Computed values

According to r2SCAN+rVV10, the band of the rock of CH3 bonded to N (mixed with the antisymmetric N-C stretch of CH3 bonded to N; the 2nd highest in wavenumber of 4 such; 2 modes per cell) at the reacting site before the step O-H* + O-SiMe2(NMe2)* → (O)2SiMe2* + HNMe2 (earlier: SiMe2(NMe2)2 binds at O-H and loses NMe2 as HNMe2) on a-SiO₂ (4.1 OH/nm²) (1.5 nm² surface cell) (remark: not checked against measurements; one small patch, and a learned potential made the glass) has an infrared intensity (per cell, field normal to the surface) of 48 km/mol.